compound	space group	method	volume [Å³ per atom]
Cd6TeSe5	Cm	r2SCAN	29.9
tetragonal Ga<sub>2</sub>AgHf	P4/mmm, tetragonal	vdW-DF3-opt1	16.9